Simulation summary

Compound, System, Method, Remark, Result
triply O-backbonded Si dangling bond near the interface of nitrogen-incorporated SiO₂ on Si(110), "depth in a-SiO₂ = 6.1 Å, relative to interface 1", HSE06, one site in one model; this method missed its lab check, transition level above valence band of Si (+1/0) 0.36 eV
interstitial H near the interface of HfO2/SiO2 on Si(110), "2.3 Å into the amorphous HfO2 from interface 3, the second interface of SiO2 with HfO2, bonded to 1 O at charge +1, bonded to 3 Hf at charge -1", r²SCAN, one site in one model; one charge is only metastable; the same calculation in HSE06 missed its lab check, transition level above valence band of Si (0/-1) -0.68 eV
V_O near the Si₄O₅N₂/Si(001) interface, "at a depth of 2.7 Å in amorphous Si₄O₅N₂ from interface 2, 2-fold coordinated by Si", TASK, one site in one model; one charge is only metastable; a lower state of another sort isn't counted; the same calculation in HSE06 missed its lab check, transition level above valence band of Si (+2/+1) -0.81 eV; transition level above valence band of Si (+2/0) -0.93 eV